Computed values

compound  symmetry  case  method  remark  m_e* [mₑ]  expt.
cesium tetrachloromercurate (Cs2HgCl4)  P2_1  +0.8% equibiaxial strain in (010)  DFT-PBEsol  -  0.64  -
HfZn2GeO6  R3  under 4 GPa  DFT (r2SCAN)  -  0.33  -
Zn3Pb2S4Se  Imm2  -  DFT-PBE  -  1.59  -
GaAlHgS4  P2  [010]–[100] shear strain: +4.5%  DFT-PBEsol  -  0.21  -
Sn2CO6  C222  -  PW91  -  0.41  -
alpha-Si3N4  P31c  +1% biaxial strain in the (11-20) plane  DFT (r2SCAN)  -  0.66  Si3N4 (amorphous): electron mass 0.5 m_e (film, approximate value)
Al2BiLaO6  P4/mmm  -  DFT-PBE  -  0.42  -
indium monosulfide (InS)  C2/m  +1% equibiaxial strain in (001)  r2SCAN+rVV10  -  0.30  unstrained InS (orthorhombic, Pnnm): electron mass 0.4 m_e
lithium bismuthide (Li3Bi)  P6_3/mmc  -  PBE+D3  -  0.28  -
potassium tetrafluoroscandate (KScF4)  I-4m2  -  SCAN  -  2.71  -
Pb2ZrTiO6  I4/m  +3% biaxial strain in the (001) plane  DFT (LDA)  doubtful: the result may have an error that comes from the set-up or the analysis  0.77  -
ZnPbI4  P3m1  +2.4% equibiaxial strain in (0001)  PBE+D3(BJ)  -  0.51  -
InSc3N4  R-3m  uniaxially strained by -4.5% along [0001]  DFT-PBEsol  -  0.43  -
BiScO3  Pnma  +1.5% uniaxial strain along [100]  DFT-PBEsol  -  0.55  -
Sn3Zn2O8  C2/m  under 1.5 GPa  DFT-PBEsol  -  0.23  -
CaK2C2O6  R-3m  ε = +4.5% along [1-100], all other strain components zero  DFT-PBEsol  -  0.69  -
B12PbSn  P4/mmm  under 12 GPa  PW91  doubtful  0.26  -
SnBr4  P21/c  at 6 GPa  rev-vdW-DF2  -  0.35  -
CdZnMg4O6  Pm  -1% equibiaxial strain in (001)  DFT (r2SCAN)  -  0.32  -
Cs2HgBr4  P21  on the lattice of Cs2HgI4  DFT (LDA)  -  0.48  -
BaSnTi2O6  P4/mmm  -  PBEsol+U  doubtful  0.65  -
Y4SiO8  C2/m  under 1.5 GPa  revTPSS  -  0.55  -
In3Se2S  Cm  -  PBE+D3(BJ)  -  0.09  -
ZrSiC2  R3m  uniaxially strained by +0.8% along [0001]  rSCAN  -  0.51  -
titanium orthosilicate (TiSiO4)  P2_1  -  rSCAN  doubtful  2.98  -
ZrHfCaSrO6  F-43m  under 12 GPa  DFT-PBEsol  -  0.47  -
Al2LuLaO6  Pm  -  mBJ  -  1.24  -
AlInS3  Cm  uniaxially strained by -3% along [010]  TASK  -  0.43  -
PbGeSSe  Pmc2_1  -1.5% (010) biaxial strain, out-of-plane dimension fixed  DFT-PBEsol  doubtful  0.20  -
3C-silicon carbide  -  -  DFT (r2SCAN)  doubtful: the result may have an error that comes from the set-up or the analysis  0.29  electron mass 0.31 m_e (zincblende)
elpasolite CLYC  Fm-3m  ε = +2% along [110], all other strain components zero  optB88-vdW  -  1.54  -
Sc3Ga2N5  C2/m  -  DFT-PBEsol  -  0.37  -